First-principles data

Formula  Symmetry  Case  Functional  Remark  Result
ordered Mg0.25Zn0.75O  Pmc2_1, #26  N_O defect (site 1 of 4), 6.25% N substitution  PBEsol  -  total magnetic moment per cell 1.001 Bohr magnetons; maximum local spin moment 0.406 Bohr magnetons
(001)-oriented NaHF2 surface  Pnnm, #58  6.9 Å thick film  BLYP  doubtful: it includes the strain energy of another functional's geometry  surface energy σ 0.24 J/m²
(110)-oriented YSO surface  Cmce, #64  10.2 Å thick film  PBEsol  -  calculated band gap 1.62 eV
AgAlS2  P3m1, #156  Bi_S defect (4-fold site), 12.5% Bi substitution  r2SCAN+D3(BJ)  doubtful  total magnetic moment per cell 0.375 Bohr magnetons; maximum local spin moment 0.106 Bohr magnetons